Computed values

crystal & space group & case & functional & remark & result \\
\hline
orthorhombic Ti$_{4}$NiAgAl$_{6}$ & Imm2 & Ag$_\text{Ti}$ (q = 0) (next to 8 Al, 2 Ni and 2 Ti), supercell of 24 atoms & PBEsol & - & density of states within about 0.4 eV of the Fermi level 0.703 states/eV per atom \\
monoclinic PdSiSe$_{3}$ & C2/m & - & rev-vdW-DF2 & - & formation energy -0.36 eV/atom \\
monoclinic Mo$_{2}$VSe$_{6}$ & Cm & two-dimensional crystal, layer count 1 & BEEF-vdW & - & ionization energy 5.64 eV \\
CdO & Fm-3m & neutral O interstitial, 32-atom cell, O-rich & PBEsol & - & formation energy 1.51 eV \\
BaSrAgSb & F-43m & - & PBEsol+D3(BJ) & - & calculated gap between filled and empty levels 0.159 eV \\
CaYAgS3 & P21/m & (100) surface, 21.9 Å film & r2SCAN & - & surface energy 0.91 J/m2 \\
triclinic InGa$_{3}$PAs$_{3}$ & P1 & Sb$_\text{As}$ (next to 2 Ga and 2 In), on 1 of 12 sublattice sites & MS1 & doubtful: it includes the strain energy of another functional's geometry & substitution energy 0.81 eV \\
Hg2NbF6 & P-31m & neutral Hg vacancy, 27-atom cell, from the pure elements & SevenNet-l3i5 (machine-learned potential) & doubtful: it relaxed to a cell whose proportions differ from the given one's by over 8% & formation energy 0.13 eV \\
LiScPdSn & F-43m & Pb substituting for Sn, 1 in 8 & HSE06 & - & calculated widest gap near the Fermi level 0.581 eV; calculated gap between filled and empty levels 0.581 eV \\
triclinic Be$_{2}$SiGePSbAs$_{2}$ & P1 & - & r2SCAN & - & formation energy -0.17 eV/atom \\
rhombohedral Sc$_{3}$HfPd$_{4}$ & R$\bar{3}$m & Zr$_\text{Hf}$, on 1 of 4 sublattice sites & PBEsol & - & substitution energy 0.08 eV \\
orthorhombic PtNi$_{2}$B & Cmcm & O$_\text{i}$ (q = 0), pure-element reservoirs, 24-atom supercell & HSE06 & doubtful: it includes the strain energy of another functional's geometry & formation energy 0.55 eV \\